DFT-PBEsol run on Cu₃AsS₄ (P4̄3m), Sn substitutional on S, 1-in-16 replacement finished: density of states within about 0.4 eV of the Fermi level = 0.344 states/eV per atom
MS1 run on As₁₄Au₂Te₁₉ (P1), near configuration finished: calculated gap between filled and empty levels = 0.000 eV
DFT-r2SCAN run on Ga₄PAs₂Sb (Pm), Si substitutional on As (site 1 of 2), 1-in-8 replacement finished: lattice constant a = 6.989 Å, lattice constant b = 4.026 Å, lattice constant c = 7.063 Å, mean distance from the doped site to its 4 nearest neighbours = 2.393 Å, change in volume per atom = -0.419 %
DFT-HSE06 run on Zr₂Sn (101) surface (I4/mmm), t_film = 13.8 Å (remark: doubtful: it includes the strain energy of another functional's geometry) finished: surface energy = 1.84 J/m2